Simulation summary

1. AuCuS (Cmcm): DFT (r2SCAN) cell volume per atom 18.6 Å³/atom